{"formula": "TaNb2Sb", "sg": "Ama2", "xc": "r2SCAN", "density [g/cm³]": 11.04, "mean distance to the nearest neighbour [Å]": 2.713, "lattice constant a [Å]": 5.267, "lattice constant b [Å]": 7.470, "lattice constant c [Å]": 7.470, "mean distance from Nb to its 14 nearest neighbours [Å]": 3.067}
{"formula": "GaLuO3", "sg": "R3c", "xc": "PBEsol", "density [g/cm³]": 8.759, "mean distance to the nearest neighbour [Å]": 1.982, "lattice constant a [Å]": 5.307, "lattice constant c [Å]": 13.65, "observed": "GaLuO3 (phase not stated): density 8.8 g/cm³"}
{"formula": "MnFeSb", "sg": "P-62m", "xc": "r2SCAN", "density [g/cm³]": 7.913, "mean distance to the nearest neighbour [Å]": 2.622, "lattice constant a [Å]": 7.052, "lattice constant c [Å]": 3.399, "mean distance from Sb to its 9 nearest neighbours [Å]": 2.681}
{"formula": "Hf2ZrTiO8", "sg": "I-4", "xc": "LDA", "density [g/cm³]": 8.239, "mean distance to the nearest neighbour [Å]": 1.961, "lattice constant a [Å]": 4.964, "lattice constant c [Å]": 10.21, "mean distance from Hf to its 4 nearest neighbours [Å]": 2.086, "mean distance from Zr to its 4 nearest neighbours [Å]": 2.043}
{"formula": "Li4SiGeO6", "sg": "Cm", "xc": "PBEsol", "density [g/cm³]": 3.038, "mean distance to the nearest neighbour [Å]": 1.757, "lattice constant a [Å]": 5.424, "lattice constant b [Å]": 9.504, "lattice constant c [Å]": 4.759, "β of the conventional cell [°]": 90.18}
{"formula": "BaSrCuWO6", "sg": "I-4", "xc": "PBE", "density [g/cm³]": 7.027, "mean distance to the nearest neighbour [Å]": 2.105, "lattice constant a [Å]": 5.499, "lattice constant c [Å]": 8.881, "mean distance from Sr to its 8 nearest neighbours [Å]": 2.732, "mean distance from Ba to its 8 nearest neighbours [Å]": 2.789}
{"formula": "AlGaB2P4", "sg": "P-42m", "xc": "PBEsol", "density [g/cm³]": 3.226, "mean distance to the nearest neighbour [Å]": 2.106, "lattice constant a [Å]": 4.905, "lattice constant c [Å]": 5.182, "mean distance from Ga to its 4 nearest neighbours [Å]": 2.305, "mean distance from B to its 4 nearest neighbours [Å]": 2.041}
{"formula": "Ti3CrMo2N6", "sg": "P-6", "xc": "PBEsol", "density [g/cm³]": 6.538, "mean distance to the nearest neighbour [Å]": 1.987, "lattice constant a [Å]": 5.000, "lattice constant c [Å]": 5.531, "mean distance from Mo to its 6 nearest neighbours [Å]": 2.089, "mean distance from Cr to its 6 nearest neighbours [Å]": 2.036}
{"formula": "In2Ga2PSb3", "sg": "C2", "xc": "PBE", "density [g/cm³]": 5.226, "mean distance to the nearest neighbour [Å]": 2.574, "lattice constant a [Å]": 13.85, "lattice constant b [Å]": 6.266, "lattice constant c [Å]": 6.258, "β of the conventional cell [°]": 116.4}
{"formula": "Ni6Sn2BiSb", "sg": "Pmm2", "xc": "PBEsol", "density [g/cm³]": 9.861, "mean distance to the nearest neighbour [Å]": 2.481, "lattice constant a [Å]": 4.184, "lattice constant b [Å]": 5.123, "lattice constant c [Å]": 7.229, "mean distance from Sn to its 8 nearest neighbours [Å]": 2.684}
{"formula": "Se2S", "sg": "C2", "xc": "PBE+D3(BJ)", "density [g/cm³]": 4.409, "mean distance to the nearest neighbour [Å]": 2.272, "lattice constant a [Å]": 6.897, "lattice constant b [Å]": 4.232, "lattice constant c [Å]": 4.905, "β of the conventional cell [°]": 91.18}
{"formula": "Al3InN4", "sg": "Cmmm", "xc": "PBE", "density [g/cm³]": 5.411, "mean distance to the nearest neighbour [Å]": 2.083, "lattice constant a [Å]": 6.038, "lattice constant b [Å]": 8.520, "lattice constant c [Å]": 3.004, "mean distance from Al to its 6 nearest neighbours [Å]": 2.100}